crystal; space group; system; method; remark; result
YZr5Ti6Ir6; Cm; middle pair; DFT (PBEsol); doubtful: the cell, or its vacuum, may be too small for this result; energy of the pair relative to the two isolated defects -0.019 eV
NiS6F2; C2/m, no. 12; 2D sheet, 1 monolayer; DFT-LDA; not the ground state; EA 5.42 eV